Computed values

a bilayer of MoSiGeN4 (N-Si-N-Mo-N-Ge-N from the bottom) in AbBcBbA CbBaBbC stacking (sites lettered from the bottom, anions in capitals) was studied in rev-vdW-DF2 (remark: not checked against measurements), where its E_VBM − E_vac (top side) equals -5.948 eV and its vacuum-aligned CBM (top-side vacuum reference) equals -5.097 eV.

the homogeneous gas reaction HfF4 + SiCl3 → HfF3 + SiCl3F (abstraction route) was studied in ωB97M-V//ωB97X-D3(BJ), where its quantum tunnelling correction factor at 100 °C from the Eckart model for the highest transition state equals 1, its quantum tunnelling correction factor at 200 °C from the Eckart model for the highest transition state equals 1, its quantum tunnelling correction factor at 300 °C from the Eckart model for the highest transition state equals 1 and its quantum tunnelling correction factor at 400 °C from the Eckart model for the highest transition state equals 1.

An O atom (bonded to 3 Ga; 3.16 Å from the defect) at an O vacancy (charge 0; the missing O was bonded to 1 Ga and 2 Zn; nearest metals Ga at 1.5 Å, Zn at 1.6 Å, Zn at 1.7 Å, Zn at 3.5 Å and Zn at 3.6 Å) in amorphous oxide of Ga and Zn in the atomic ratio 1:1 was studied in DFT (r2SCAN) (remark: such values missed their lab check; a learned potential made the glass), where its C_Q (e²qQ/h) of ¹⁷O equals 5.88 MHz and its quadrupole asymmetry parameter η equals 0.59.

Within r2SCAN-D4/SMD//B3LYP-D4, the aqueous cleavage of the Si-O bond of Si(OH)3-OAl(OH)2(H2O) (a cluster model of a silicate of Al) by acid hydrolysis with H3O⁺ (3 further explicit waters, etchant at 1 mol/L, associative path) (remark: this method missed its lab check; includes the metal's uptake of water; the metal may hold too few waters; forms with a further bridge, which can be much lower, were left out) is found to have a ΔG of the reactant complex vs. separated reactants (25 °C) of -27.8 kJ/mol, a ΔG of the first intermediate (adduct) vs. separated reactants at 25 °C of 30.5 kJ/mol, a Gibbs free energy of the second transition state (H transfer) relative to the separated reactants at 25 °C of 36.1 kJ/mol, a ΔG(separated reactants → adduct Int2) at 25 °C of 16.0 kJ/mol and a Gibbs energy ΔG of the Si–O bond-breaking transition state TS3 at 25 °C referenced to infinitely separated reactants of 35.6 kJ/mol.

A Zn atom (bonded to 4 O; 2.64 Å from the defect) at interstitial H (charge -1; as a hydroxyl; nearest metals Zn at 2.5 Å, In at 2.5 Å, Zn at 2.5 Å, Zn at 2.6 Å and In at 2.7 Å) in a-InGaZnO (In:Ga:Zn = 2:1:3) was studied in DFT (r2SCAN) (remark: such values missed their lab check; a learned potential made the glass; it may ionize in a larger cell; metals trap two of the electrons, and in HSE06 such forms are almost never as stable as charge +1), where its electric quadrupole interaction constant C_Q(⁶⁷Zn) equals 18.3 MHz and its quadrupole asymmetry parameter η equals 0.51.

An ordered monolayer of the phosphonic acid C12H24F3O3P (R-PO(OH)2 → RPO3H* + H*, R = 12,12,12-trifluorododecyl, H* on a surface anion) on bare (10-10) surface of GaN was studied in optB88-vdW on rev-vdW-DF2 geometries (remark: not checked against measurements; a small difference, which magnifies errors; at one density or more, protons moved, so the layer isn't quite the equation's product), where its incremental reaction energy per added molecule (2.43 → 3.04 nm⁻², negative if exothermic) equals -6.9 eV and its incremental reaction energy per added molecule (3.04 → 4.06 nm⁻², negative if exothermic) equals -3.2 eV.

The metal with the most spin at an O vacancy holding one H (charge 0; with one electron trapped on metals) in a-InGaZnO (In:Ga:Zn = 3:2:1) was studied in DFT (r2SCAN) (remark: not checked against measurements; a learned potential made the glass; this method's Ga and In couplings were 30 to 70% too small in two measured radicals; the isotropic part lacks core polarization; such forms are almost never the stable ones; some sites may ionize in a larger cell; some sites have a separate and much higher structure than the next lower charge's), where its A_iso(⁶⁹Ga), averaged over 6 sites where that is Ga equals 1933 MHz, its minimum Fermi contact coupling A_iso of ⁶⁹Ga over the 6 sites where that is Ga equals 1207 MHz, its highest ⁶⁹Ga Fermi-contact hyperfine coupling across 6 sites where that is Ga equals 3009 MHz and its 1σ scatter of the ⁶⁹Ga Fermi contact term A_iso across 6 sites where that is Ga equals 701 MHz.

Within CCSD(T)//ωB97X-D3(BJ), the protonolysis reaction MoBr4(g) + CH3OH(g) → Mo(CH3O)Br3(g) + HBr(g) (remark: the same calculation in ωB97M-V missed its lab check on transition metals' reaction enthalpies) is found to have a H(products) − H(reactants) at 298 K of 19.8 kJ/mol.

Within HISS, oxygen vacancy in amorphous indium–gallium–zinc oxide (In:Ga:Zn atomic ratio 1:4:1) (remark: a learned potential made the glass; not checked against measurements) is found to have a sample-to-sample standard deviation of the long-range migration barrier out of the deepest site, charge state +2 of 0.30 eV.

Fe on B's site in HfB2 [P6/mmm] was studied in RPBE on r2SCAN geometries, where its local magnetic moment on Fe equals 0.74 Bohr magnetons.

Within r2SCAN ΔSCF on r2SCAN+rVV10 geometries, a surface Al atom (bonded to 3 N, and to F of the adsorbate; 0.1 Å above the adsorbate-free surface's top heavy atom; one of 3 alike) beside reacted hexafluorobutadiene (split into 3 × F (on Al) and C4F3 (on Al and N)) on bare AlN(10-10) (coverage 1.08 per nm²) (remark: its lab check passed, but had no case like this; its calibration, in a metal, may not carry over; other products may be lower) is found to have an EB(Al 2p3/2) (adsorbate-free surface E_vac = 0, calibrated to one experimental line) of 78.07 eV.

a substrate-free Hf0.5Zr0.5O2 film with a thickness of 8 cation layers, cut parallel to the (011) plane of the polar Pca21 crystal (polar axis c, Hf and Zr in alternate planes, bare) was studied in r2SCAN+rVV10 (remark: not checked against measurements; it may have no barrier to the lower form; only metastable), where its effective coordination number (ECoN) of cation layer 1 from the positive polar face equals 5.3, its effective coordination number (ECoN) of cation layer 2 from the positive polar face equals 6.7, its effective coordination number (ECoN) of cation layer 3 from the positive polar face equals 6.3, its effective coordination number (ECoN) of cation layer 4 from the positive polar face equals 6.3, its effective coordination number (ECoN) of cation layer 5 from the positive polar face equals 6.6 and its effective coordination number (ECoN) of cation layer 6 from the positive polar face equals 6.8.

Within B3LYP-D4/C-PCM, the aqueous cleavage of the Sn-O bond of SnF3-OSi(OH)3 (a cluster model of a silicate of Sn) by H3PO4 (3 further explicit waters, etchant at 1 mol/L, a path on which the metal first binds the new group) (remark: this method missed its lab check; the metal has fewer neighbors than in many solids, so may react far more easily than its film; the metal may hold too few waters; ωB97M-V's barriers on metals are below measured ones; forms with a further bridge, which can be much lower, were left out) is found to have a free-energy increase ΔG at 25 °C between the two states identified by ωB97M-V as setting the barrier of 71.1 kJ/mol.

A C atom (bonded to 2 O and C) of intact adsorbed acetic acid on hydroxyl-covered monoclinic HfO2(001) with a bridging OH density of 7.6 × 10¹⁴ cm⁻² (coverage 0.95 per nm²) was studied in r2SCAN on r2SCAN+rVV10 geometries (remark: at best metastable, as a reacted form is lower; less sure, as electrons probably drifted into a level that the hole pulls down), where its Bader charge of C with the core hole (hole charge included) equals 0.48 e and its gain in QTAIM electron population of the adsorbate due to the core hole (exaggerates the charge transfer) equals 0.29.

Within DFT (r2SCAN), an In atom (bonded to 6 O; 3.98 Å from the defect) at an O vacancy (charge +2; the missing O was bonded to 2 In and 1 Zn; nearest metals In at 2.1 Å, Zn at 2.2 Å, In at 2.3 Å, Zn at 2.6 Å and Zn at 3.2 Å) in amorphous In-Zn oxide (In:Zn = 1:2) (remark: not checked against measurements; a learned potential made the glass; without the cell's charged background, about 0.2 eV higher per unit of positive charge; with the core hole its sign may differ) is found to have an initial-state In 1s core-level binding energy shift relative to the In average in the defect-free film of -0.27 eV and an In 1s BE shift (initial state only, same atom, defective minus pristine) of -0.18 eV.

Mg diffusion along the coincidence interface of Cu(111) with Ru(0001) (matched at 13:12 surface cells, rotated by 16.1°, Ru strained by -2.7% and -2.7%) was studied in DFT-PBEsol (remark: the same calculation in r2SCAN missed its lab check; an idealized interface), where its diffusion activation energy along [-101], including any defect formation equals 1.57 eV, its diffusion activation energy along [1-21], including any defect formation equals 1.57 eV, its change in diffusion activation energy from bulk to boundary (direction of lowest activation energy) equals -0.30 eV and its effective boundary activation energy with segregation, Qgb + E_seg, minus the bulk activation energy (lowest-Q direction) equals -0.50 eV.

Within DFT (r2SCAN), a Ga atom (bonded to 4 O; 2.67 Å from the defect) at interstitial H (charge -1; as H on metal; nearest metals Zn at 1.6 Å, In at 2.2 Å, Zn at 2.6 Å, Ga at 2.7 Å and Ga at 3.1 Å) in a-InGaZnO (In:Ga:Zn = 1:3:6) (remark: such values missed their lab check; a learned potential made the glass; usually not the lowest form at this charge; includes a lasting rearrangement of the glass) is found to have a ⁷¹Ga QCC (C_Q) of -13.5 MHz and a quadrupole asymmetry parameter η of 0.32.

Within hybrid DFT (HSE06), an O vacancy near the interface of amorphous La2O3 on amorphous HfO2 (5.4 Å into the amorphous HfO2 from interface 1, at a site bonded to 3 Hf) (remark: one site in one model; the glass itself may hold the carrier; this method missed its lab check) is found to have a trap energy ET − EV for the 0/-2 transition, with respect to the a-La2O3 valence band of 4.08 eV, a conduction band minimum of amorphous La2O3 minus the (0/-2) charge transition level of 0.65 eV, a trap energy ET − EV for the 0/-2 transition, with respect to the a-HfO2 valence band of 4.75 eV and a conduction band minimum of amorphous HfO2 minus the (0/-2) charge transition level of 0.80 eV.

Within rev-vdW-DF2, CH2OH adsorbed on Rh(111) already carrying 11.9 O adatoms per square nanometre (1.01 nm² cell) (remark: the layer rearranges into a higher form than its reference, and a lower one may exist) is found to have a net Bader charge of the adsorbate of 0.19 e, a change in surface work function after adsorption of -0.50 eV and a harmonic ν_max of the adsorbate of 3489 cm^-1.

near-surface diffusion of atomic O into the Ru(0001) slab (the most weakly bound atom of an adsorbed layer of 15.7 O atoms/nm² (9 per cell), with the others left on the surface, from its most stable site on the surface to that up to 2.15 Å deep) was studied in RPBE + harmonic transition-state theory on rescaled rev-vdW-DF2 geometries and vibrations (remark: not checked against measurements), where its log₁₀ k (T = 200 °C, k in s⁻¹) equals -37.4, its log₁₀ k (T = 300 °C, k in s⁻¹) equals -28.6 and its log₁₀ k (T = 400 °C, k in s⁻¹) equals -22.5.

substitutional S on the Ti site 4.2 Å below the Si-terminated C49-TiSi2(021) surface (axes a < c < b, S relaxes off the site) was studied in r2SCAN+rVV10 on rescaled rev-vdW-DF2 geometries (remark: the same calculation in rev-vdW-DF2 missed its lab check on pure metals; the real surface would probably be partly covered by its own adatoms; reference state: metastable, as a structure with a displaced host atom lies lower), where its impurity segregation energy, E(this site) − E(same site type 4.5 Å deep) equals 0.46 eV.

Within PBEsol ΔSCF on r2SCAN+rVV10 geometries, a V atom (in Cl2HOV; bonded to O and 2 Cl, and to O of the surface) of the adsorbed product of the step O-VCl3* + H2O → O-VCl2(OH)* + HCl (earlier: VCl4 binds at O-H and loses Cl as HCl) on α-cristobalite SiO2(101) with 4.9 single silanols per nm² (coverage 0.61 per nm²) (remark: not checked against measurements; the product may have lower forms; less sure, as electrons probably drifted into a level that the hole pulls down; about the mean of a spin-split line; less sure for a transition metal in a compound) is found to have a ΔBE(V 2p3/2) vs. V bonded to O and 3 Cl in VOCl3(g) of -1.91 eV.

A Ga atom (bonded to 5 O; 3.11 Å from the defect) at interstitial H (charge -1; as H on metal; nearest metals Ga at 1.5 Å, Ga at 1.9 Å, Ga at 2.8 Å, In at 3.0 Å and Ga at 3.1 Å) in amorphous oxide of In and Ga in the atomic ratio 1:2 was studied in DFT (r2SCAN) (remark: such values missed their lab check; a learned potential made the glass; usually not the lowest form at this charge), where its ⁷¹Ga QCC (C_Q) equals -18.4 MHz and its quadrupole asymmetry parameter η equals 0.71.

Within DD-r2SCAN, the (Te_{As}–Si_{Al}) defect complex in zinc blende aluminum arsenide (in its lowest form at each charge) (remark: the pair may not be bound; not checked against measurements) is found to have a minimum eigenvalue of the elastic dipole tensor P(q = +2), electron chemical potential at the VBM (positive for a defect that expands the host) of 3.8 eV, a middle eigenvalue of the elastic dipole tensor, charge state +2, EF at the valence band maximum (positive for lattice expansion) of 3.8 eV and a highest principal component of the elastic dipole tensor, P_max (charge state +2, Fermi level at the valence band maximum, positive for expansion of the host) of 4.7 eV.

The Ga vacancy at the Ga core of the 30° Shockley partial in GaP [F-43m] (Burgers vector 1/6⟨112⟩, line along ⟨110⟩, glide plane (111), core structure: glide set, with its core atoms paired along the line, one defect per 15.4 Å of line) was studied in HSE06 on r2SCAN geometries (remark: not checked against measurements; includes the potential of a charged line, which depends on the cell), where its charge transition level ε(+2/0) at the dislocation core, relative to the bulk VBM equals 0.75 eV and its charge transition level ε(0/-1) at the dislocation core, relative to the bulk VBM equals 0.81 eV.

Li on C's site in C [Fd-3m] (charge 0, spin 3/2, about C3v symmetry) was studied in hybrid DFT (HSE06) (remark: such values missed their lab check; not corrected for spin contamination), where its spin-spin contribution to the zero-field splitting D equals -413 MHz and its unsigned ZFS E value (electron spin dipolar term only) equals 0.00 MHz.

Al diffusion along the coincidence interface of Cu(111) with Ti(0001) (matched at 4:3 surface cells, rotated by 30°, Ti strained by -0.6% and -0.6%) was studied in DFT (r2SCAN) (remark: this method missed its lab check; an idealized interface), where its diffusion activation energy along [-101], including any defect formation equals 1.53 eV and its diffusion activation energy along [1-21], including any defect formation equals 1.53 eV.

Within G0W0@ωB97X-D3(BJ)//ωB97X-D3(BJ), gaseous BF3 (name: boron trifluoride) is found to have a negative of the energy of occupied level 1 relative to vacuum, counted from the highest, degenerate levels grouped of 16.0 eV, a negative of the energy of occupied level 2 relative to vacuum, counted from the highest, degenerate levels grouped of 16.8 eV, a negative of the energy of occupied level 3 relative to vacuum, counted from the highest, degenerate levels grouped of 17.2 eV and a negative of the energy of occupied level 4 relative to vacuum, counted from the highest, degenerate levels grouped of 18.9 eV.

Within collision-limit rate theory on ωB97M-V//ωB97X-D3(BJ), the protonolysis reaction Mo(NH2)3Cl2(g) + NH3(g) → Mo(NH2)4Cl(g) + HCl(g) (remark: this method missed its lab check on rates; no saddle was found, and the real rate may be far lower; a second search found a slower path, over a saddle) is found to have a log10 P_rxn per collision (upper limit, 100 °C, high-P limit) of -9.7, a log10 P_rxn per collision (upper limit, 200 °C, high-P limit) of -7.5, a log10 P_rxn per collision (upper limit, 300 °C, high-P limit) of -6.0 and a log10 P_rxn per collision (upper limit, 400 °C, high-P limit) of -5.0.

Within PBE0-D3(BJ)/SMD//B3LYP-D4, the silicon nitride wet-etch step in which water, aided by H3PO4, cleaves the Si-N bond of the model cluster SiF3-NHSiF3 in aqueous solution (3 further explicit waters, etchant at 1 mol/L, associative path) (remark: this method missed its lab check) is found to have a ΔG of the reactant complex vs. separated reactants (25 °C) of 14.4 kJ/mol, a ΔG of the first intermediate (adduct) vs. separated reactants at 25 °C of -3.0 kJ/mol, a Gibbs energy change from the separated reactants to transition state 2 (formation of the Si–O bond accompanied by hydrogen transfer) at 25 °C of 36.7 kJ/mol, a ΔG(separated reactants → adduct Int2) at 25 °C of 12.5 kJ/mol, a ΔG(separated reactants → TS3) at 25 °C with 2 H transfers in TS3 of 32.1 kJ/mol and a G(INT3, adduct) − G(separated reactants) at 25 °C of -9.6 kJ/mol.

Within r2SCAN+rVV10, the reaction Ti* + 4 F* + SiI4(g) → Ti vacancy + TiF3I(g) + SiFI3(g) at a top Ti atom (originally bonded to 4 O and 2 F) on anatase TiO2(101) after fluorination to 10.3 F nm⁻² (1.16 nm² cell) (remark: this method missed its lab check on which materials etch) is found to have a ΔE_rxn per atom removed (overall reaction) of 3.34 eV.

Within r2SCAN-D4/SMD//B3LYP-D4, Si–Si bond cleavage by water in the Si cluster model SiF3-SiH2OH in the aqueous phase (3 further explicit waters, in pure water, associative path) (remark: this method missed its lab check; the change with temperature is unreliable) is found to have a per-bond log10 TST rate (rate in s⁻¹) in water alone at T = 80 °C of -1.6 and a per-bond log10 TST rate (rate in s⁻¹) in water alone at T = 160 °C of -0.4.